Simulation summary

Task: estimate the PBEsol on rescaled r2SCAN geometries result for a free-standing (111) slab, 1.11 nm thick, of Ir in Fm-3m, No. 225 (5 monolayers).
Answer: density of states at the Fermi level 1.12 states/(eV atom)

Task: estimate the optB88-vdW//r2SCAN+rVV10 result for (benzene)(1,3-cyclohexadiene)ruthenium adsorbed on methylated a-SiO2 slab modeling SiOCH, bearing 2.8 Si-CH3 groups and 1.4 OH groups per nm² (in-plane cell area 1.45 nm²) (remark: not checked against measurements; one patch of a glass that a learned potential made; the slab may have a lower form).
Answer: molecular adsorption energy, E(surface + molecule) − E(surface) − E(molecule) -0.97 eV

Task: estimate the PBEsol ΔSCF on r2SCAN+rVV10 geometries result for a surface Al atom (bonded to 3 N and F; 1.9 Å below the adsorbate-free surface's top heavy atom; one of 2 alike) beside reacted SiCl4 (split into Cl3Si (on F) and Cl (on Al)) on AlN(0001) with 0.75 F per top-layer Al atom (surface concentration Γ = 1.00 nm⁻²) (remark: its lab check passed, but had no case like this; the slab has an unscreened polarization field; the slab's own field lowers the top's lines by roughly 0.55 eV against the substrate's; other products may be lower).
Answer: XPS chemical shift of Al 2p3/2 from the substrate component 0.71 eV

Task: estimate the r2SCAN+rVV10 result for the etch step (*Si)2(*SiF)CF → the surface without it + CF2(g) (CF2 leaving, with its neighbour's F; C in place of the reacting Si atom) on F/Si(100)-(2×1) with F-Si-Si-F dimers (A_cell = 1.18 nm²) (remark: for the first to leave a perfect terrace).
Answer: zero-point correction to the reaction energy (to the separated products) -0.14 eV

Task: estimate the LAK result for LuPtAs in P63/mmc, No. 194 (geometry optimized at the r²SCAN level).
Answer: ⟨v_F⟩ 6.91 ×10⁵ m/s

Q: What does r2SCAN+rVV10 with HSE06 band edges give for Bi_{Mo} in 2H-MoS2 (remark: a charge may not be stable; this method missed its lab check)?
A: The most positive stable charge state is 1 e and the minimum stable charge state is -3 e.

Q: What does rev-vdW-DF2 give for the decomposition of surface-bound Al(CH3)3 to surface-bound Al(CH3)2 and CH3 on aluminum-terminated Al3Ta(110) (remark: this method puts whole depositions too far uphill)?
A: The Δ_rE for separately adsorbed species is 0.18 eV.

Q: What does ωB97X-D3(BJ) give for gaseous MoCp(OH)⁺ (quartet, cation of: (cyclopentadienyl)(hydroxo)molybdenum)?
A: The stockholder (Hirshfeld) charge on Mo is 0.78 e, the net Hirshfeld charge on the C₅H₅ ligand is 0.32 e, the net Hirshfeld charge of the hydroxide ligand is -0.10 e, the Hirshfeld spin population on the Mo atom is 2.76, the cyclopentadienyl ligand spin population from Hirshfeld analysis is 0.20 and the Hirshfeld spin density on the hydroxide ligand is 0.04.

Q: What does vdW-DF2 give for WF6 adsorbate on the clean (110) surface of tungsten (molecular adsorption, coverage 0.88 nm⁻²) (remark: the same calculation in r2SCAN+rVV10 missed its lab check; at best metastable, as a reacted form is lower in r2SCAN+rVV10)?
A: The binding energy to the surface (negative if bound) is -1.39 eV.

Task: estimate the r2SCAN+rVV10 result for a rearranged form of fluorinated monoclinic HfO2(-111), with F, after replacing 3.1 O per nm² by 2 F each (1.31 nm² cell) (remark: a rebuilt layer, which a real surface needn't reach).
Answer: E_vac(modified) − E_vac(unmodified), each relative to the potential deep in the slab -0.18 eV

Task: estimate the PBEsol (partly with r2SCAN force constants) + T-matrix and Boltzmann transport result for Hf_{Ga} in wurtzite GaN (defect charge +1, conc. 1E20 cm-3, w/o free-carrier scattering, directional avg.) (remark: the same calculation in r2SCAN missed its lab check on dopants that give free carriers; the defect's scattering is probably a little low; from a small supercell, whose images affect the defect strongly).
Answer: lattice thermal conductivity at 300 K with a boundary scattering length of 20 nm 16.3 W/(m K), lattice thermal conductivity at 300 K with a boundary scattering length of 100 nm 35.2 W/(m K) and lattice thermal conductivity at 300 K with a boundary scattering length of 1000 nm 60.7 W/(m K)

Task: estimate the rev-vdW-DF2 result for the loss of one H atom from adsorbed CHCHCHCHC to the Co(0001) surface, leaving CCHCHCHC* and H* (remark: this method missed its lab check).
Answer: activation energy from the adsorbed reactant 0.26 eV